DFT results

Compound  Case  Functional  Remark  Result
regular-density glassy SiO2 (structure created by bond switching)  one NH3 molecule, bottleneck site of one supercell, within a ring formed by 8 Si and 8 O atoms, centred 1.9 Å from the closest atom of the undistorted network, shortest contact N···Si = 2.04 Å  r2SCAN+rVV10  not checked against measurements; the glass is a bond-switching model  permeation activation energy EP (maximum along the most favorable pathway through the glass, measured from the free gas) 0.45 eV; energy barrier for diffusion along the easiest path through the glass (highest point minus lowest-energy site) 1.40 eV; ZPE correction to the activation energy of permeation 0.14 eV
porous carbon-doped oxide (SiCOH) with a methyl-to-silicon ratio of 2:3 (Si27C18O45H54 supercell)  one He atom, bottleneck geometry for a single cell: centre to nearest atom of the empty glass 2.95 Å, shortest guest–glass separation He···H 2.96 Å  r2SCAN+rVV10  not checked against measurements; the glass is a bond-switching model  permeation activation energy EP (maximum along the most favorable pathway through the glass, measured from the free gas) -0.01 eV; energy barrier for diffusion along the easiest path through the glass (highest point minus lowest-energy site) 0.02 eV; ZPE correction to the activation energy of permeation 0.01 eV
CH2-bridged OSG (SiCOH) with CH2 at 25% of the bridging sites (modeled as Si32C16O48H32)  one NO molecule, site: one cell's bottleneck, ring: 7 Si, 1 C, 6 O, center to nearest atom of undisturbed glass: 2.06 Å, shortest contact: O–H 2.13 Å  r2SCAN on r2SCAN+rVV10 geometries  not checked against measurements; the glass is a bond-switching model; the search can miss sites where the gas takes an electron or reacts  permeation activation energy EP (maximum along the most favorable pathway through the glass, measured from the free gas) 1.00 eV; energy barrier for diffusion along the easiest path through the glass (highest point minus lowest-energy site) 1.14 eV
a-SiOC (9 at.% C, H-free, Si42C10O64 supercell)  one He atom, at the bottleneck of one simulation cell, within a ring of 7 Si and 7 O, centered 2.3 Å from the nearest atom of the unperturbed glass, shortest contact He···O 2.38 Å  r2SCAN+rVV10  not checked against measurements; the glass is a bond-switching model  permeation activation energy EP (maximum along the most favorable pathway through the glass, measured from the free gas) 0.14 eV; energy barrier for diffusion along the easiest path through the glass (highest point minus lowest-energy site) 0.17 eV; ZPE correction to the activation energy of permeation 0.04 eV
methyl-terminated OSG (SiCOH) with Me/Si ≈ 0.33 (Si30C10O55H30 cell)  one HCl molecule, bottleneck geometry for a single cell: centre to nearest atom of the empty glass 1.02 Å, shortest guest–glass separation H···O 1.89 Å  PBE0-D3(BJ) on r2SCAN+rVV10 geometries  not checked against measurements; the glass is a bond-switching model  permeation activation energy EP (maximum along the most favorable pathway through the glass, measured from the free gas) 0.46 eV; energy barrier for diffusion along the easiest path through the glass (highest point minus lowest-energy site) 0.90 eV
Si28B6P4O75 model of BPSG with three B and two P for every 14 Si  one N2 molecule, at the bottleneck of one simulation cell, in a ring of 4 Si, 1 B, 2 P and 7 O atoms, centered 1.9 Å from the nearest atom of the unperturbed glass, shortest contact N–O 2.45 Å  rev-vdW-DF2 on r2SCAN+rVV10 geometries  not checked against measurements; the glass is a bond-switching model  permeation activation energy EP (maximum along the most favorable pathway through the glass, measured from the free gas) 1.50 eV; energy barrier for diffusion along the easiest path through the glass (highest point minus lowest-energy site) 1.77 eV
amorphous hydrogenated silicon carbide (a-SiC:H) containing 42 at.% hydrogen (Si40C44H60 model)  one H2O molecule, at the migration bottleneck of one glass model, centred 1.56 Å from the nearest atom before gas insertion, tightest contact 1.37 Å from guest H to host H  r2SCAN+rVV10  not checked against measurements; the glass is a bond-switching model  permeation activation energy EP (maximum along the most favorable pathway through the glass, measured from the free gas) 1.22 eV; energy barrier for diffusion along the easiest path through the glass (highest point minus lowest-energy site) 1.51 eV; ZPE correction to the activation energy of permeation 0.09 eV
a-SiOCN containing 11 at.% H (Si40O40N18C10H14 cell)  one triplet O2 molecule  r2SCAN on r2SCAN+rVV10 geometries  not checked against measurements; the glass is a bond-switching model; the search can miss sites where the gas takes an electron or reacts; in some cells the barrier is only a lower bound for its path  gas permeation barrier, taken as the maximum insertion energy along the easiest path through the glass with respect to the free gas (median of 5 supercells) 0.72 eV; median percolation barrier for diffusion through 5 glass cells, each measured from its deepest site 0.84 eV
a-SiO2 with OH:Si = 1:6 (Si36O75H6 cell)  one Ne atom, at the bottleneck of one simulation cell, within a ring of 7 Si and 7 O, centered 2.1 Å from the nearest atom of the unperturbed glass, shortest contact Ne···O 2.34 Å  rev-vdW-DF2 on r2SCAN+rVV10 geometries  not checked against measurements; the glass is a bond-switching model  permeation activation energy EP (maximum along the most favorable pathway through the glass, measured from the free gas) 0.52 eV; energy barrier for diffusion along the easiest path through the glass (highest point minus lowest-energy site) 0.63 eV
amorphous hydrogenated silicon nitride (SiN:H) with 20 atomic percent hydrogen (simulation cell Si44N62H26)  one He atom, bottleneck in one glass cell, ring composition 10 Si + 10 N, center-to-nearest-atom distance 1.69 Å in the unperturbed host, shortest contact r(He···H) = 1.94 Å  r2SCAN+rVV10  not checked against measurements; the glass is a bond-switching model  permeation activation energy EP (maximum along the most favorable pathway through the glass, measured from the free gas) 0.33 eV; energy barrier for diffusion along the easiest path through the glass (highest point minus lowest-energy site) 0.37 eV; ZPE correction to the activation energy of permeation 0.04 eV
hydrogenated amorphous carbon (a-C:H, 36 at.% H, C96H54 cell)  one H2 molecule, at the migration bottleneck of one glass model, centred 1.69 Å from the nearest atom before gas insertion, tightest contact 1.77 Å from guest H to host H  r2SCAN+rVV10  this method missed its lab check on average over such films; the glass is a bond-switching model  permeation activation energy EP (maximum along the most favorable pathway through the glass, measured from the free gas) 0.61 eV; energy barrier for diffusion along the easiest path through the glass (highest point minus lowest-energy site) 0.72 eV; ZPE correction to the activation energy of permeation 0.14 eV
Al2O3 (amorphous)  one N2 molecule  r2SCAN+rVV10  not checked against measurements; a learned potential made the glass; for the intact gas, which may also react with the glass; in some cells a lower path may be missing, or the gas is partly an ion, which semilocal DFT favours, or one of the path's saddles is unconfirmed, so the barrier may be too low, or the gas only turns or shifts at the saddle  gas permeation barrier, taken as the maximum insertion energy along the easiest path through the glass with respect to the free gas (median of 5 supercells) 5.05 eV; median ZPE-corrected permeation barrier over 5 cells, from the free gas to the highest point of the easiest path through the amorphous network 5.13 eV; median percolation barrier for diffusion through 5 glass cells, each measured from its deepest site 4.32 eV; activation energy for diffusion with ZPE correction (peak of the most favourable route through the glass, measured from the lowest-energy site, median across 5 cells) 4.33 eV
fluorinated silica glass (SiOF) at 7 at.% F (simulated as Si36F8O68)  one Cl2 molecule, at the bottleneck of one simulation cell, within a ring of 8 Si and 8 O, centered 2.44 Å from the nearest atom of the unperturbed glass, shortest contact Cl···O 2.84 Å  r2SCAN on r2SCAN+rVV10 geometries  not checked against measurements; the glass is a bond-switching model  permeation activation energy EP (maximum along the most favorable pathway through the glass, measured from the free gas) 1.28 eV; energy barrier for diffusion along the easiest path through the glass (highest point minus lowest-energy site) 1.39 eV
hydrogenated amorphous silicon carbonitride (SiCN:H) with 39% H (modelled as Si36N22C28H54)  one NO molecule, at one cell's bottleneck, centred 2.06 Å from the nearest atom of the undisturbed glass, closest contact N to H 2.21 Å  r2SCAN+rVV10  not checked against measurements; the glass is a bond-switching model; the search can miss sites where the gas takes an electron or reacts; the barrier is only a lower bound for its path; the top is approximate, as no saddle converged  permeation activation energy EP (maximum along the most favorable pathway through the glass, measured from the free gas) -0.06 eV; energy barrier for diffusion along the easiest path through the glass (highest point minus lowest-energy site) 0.24 eV; ZPE correction to the activation energy of permeation 0.03 eV
Si4O5N2 (amorphous)  one Cl2 molecule, in one cell's bottleneck window, ringed by 6 Si, 3 N and 3 O, centered 1.85 Å from the nearest glass atom before guest insertion, minimum Cl–Si separation 2.66 Å  PBE0-D3(BJ) on r2SCAN+rVV10 geometries  not checked against measurements; a learned potential made the glass; for the intact gas, which may also react with the glass  permeation activation energy EP (maximum along the most favorable pathway through the glass, measured from the free gas) 2.57 eV; energy barrier for diffusion along the easiest path through the glass (highest point minus lowest-energy site) 3.05 eV
HfSiO4 (amorphous)  one Kr atom, bottleneck of one cell, ring = 1 Hf + 5 Si + 6 O, d(bottleneck center–nearest atom) = 1.86 Å in the unperturbed host, guest–host d_min = 2.58 Å for Kr···O  r2SCAN on r2SCAN+rVV10 geometries  not checked against measurements; a learned potential made the glass  permeation activation energy EP (maximum along the most favorable pathway through the glass, measured from the free gas) 3.30 eV; energy barrier for diffusion along the easiest path through the glass (highest point minus lowest-energy site) 2.84 eV
PSG with a 1:8 P:Si atomic ratio (modeled as Si32P4O74)  one HCl molecule, bottleneck of one cell, ring = 8 Si + 2 P + 10 O, d(bottleneck center–nearest atom) = 2.03 Å in the unperturbed host, guest–host d_min = 1.36 Å for H···O  r2SCAN+rVV10  not checked against measurements; the glass is a bond-switching model; for the intact gas, which may also react with the glass  permeation activation energy EP (maximum along the most favorable pathway through the glass, measured from the free gas) 0.55 eV; energy barrier for diffusion along the easiest path through the glass (highest point minus lowest-energy site) 1.07 eV; ZPE correction to the activation energy of permeation 0.05 eV
Si44O66 model of amorphous SiOₓ with x = 1.5  one H2O molecule, at the bottleneck of one simulation cell, within a ring of 8 Si and 6 O, centered 2.11 Å from the nearest atom of the unperturbed glass, shortest contact H···O 1.64 Å  r2SCAN on r2SCAN+rVV10 geometries  not checked against measurements; the glass is a bond-switching model  permeation activation energy EP (maximum along the most favorable pathway through the glass, measured from the free gas) 0.65 eV; energy barrier for diffusion along the easiest path through the glass (highest point minus lowest-energy site) 1.11 eV
amorphous hydrogenated silicon carbonitride (a-SiCN:H) containing 21 at.% hydrogen (Si46N32C26H28 model)  one NH3 molecule, one simulation cell's bottleneck, Si9C4N5 ring, centered 1.39 Å from the closest atom of the pristine glass, closest contact H···H = 1.69 Å  rev-vdW-DF2 on r2SCAN+rVV10 geometries  not checked against measurements; the glass is a bond-switching model; for the intact gas, which may also react with the glass  permeation activation energy EP (maximum along the most favorable pathway through the glass, measured from the free gas) 2.02 eV; energy barrier for diffusion along the easiest path through the glass (highest point minus lowest-energy site) 2.46 eV
organosilicate glass (SiCOH) with one methyl group to each Si (modelled as Si22C22O33H66)  one NH3 molecule, at one cell's bottleneck, centred 1.5 Å from the nearest atom of the undisturbed glass, closest contact H to H 2.00 Å  PBE0-D3(BJ) on r2SCAN+rVV10 geometries  not checked against measurements; the glass is a bond-switching model; one of the path's saddles is unconfirmed, so the barrier may be too low  permeation activation energy EP (maximum along the most favorable pathway through the glass, measured from the free gas) 0.29 eV; energy barrier for diffusion along the easiest path through the glass (highest point minus lowest-energy site) 0.64 eV